Computed values

Q: What does r²SCAN+rVV10 give for CoCp(CO)2 adsorbed on bare α-Al2O3(0001) (0.73 intact molecules per nm²)?
A: The shortest bond from adsorbate O to surface Al is 2.00 angstrom, the largest change in d(Co–C) from the free to the adsorbed molecule is -0.037 angstrom, the largest Δd(C-C) on adsorption is 0.037 angstrom and the largest change in d(C–O) from the free to the adsorbed molecule is 0.025 angstrom.